{"formula": "tetragonal ordered W0.5Mo0.5Ru", "sg": "I4/mmm", "xc": "DFT-PBEsol", "cell volume per atom [Å³ per atom]": 14.4}
{"formula": "monoclinic InGaBSb3", "sg": "Cc", "xc": "hybrid DFT (HSE06)", "cell volume per atom [Å³ per atom]": 26.3}